Simulation summary

interface between a-Ti2Y2O7 and Si
functional: r2SCAN with hybrid band edges
remark: a learned potential made the glass; this method failed its lab check
conduction band offset (CBO, Ti2Y2O7 relative to Si): 0.731 eV
valence band offset (VBO, hole barrier): 3.373 eV